Calculated properties

formula	system	theory	remark	common logarithm of the reaction probability per surface collision from the gas phase at 300 °C, layer blocking not included
HI* dissociation into H* and I* on CO-covered Ru(0001) (CO coverage 9.8 nm⁻²)	in-plane cell area 1.02 nm²	harmonic transition-state theory on optB88-vdW//rev-vdW-DF2	the same calculation in rev-vdW-DF2 missed its lab check on clean surfaces' barriers; any barrier to entering the layer is left out; the saddle is mainly another motion than the bond's breaking	0.0
reaction Ir(cod)(Cp)* → Ir(cyclo[CCHCHCHCH])(cod)* + H* on Ir(111) precovered with 7.4 O per nm²	1.61 nm² cell, cod: 1,5-cyclooctadiene	harmonic transition-state theory on r²SCAN+rVV10//rev-vdW-DF2	the same calculation in rev-vdW-DF2 missed its lab check on clean surfaces' barriers; the barrier may be too high, as the path starts above the reactants' lowest state; any barrier to entering the layer is left out; may be too fast, as any rise to the separated fragments isn't counted	0.0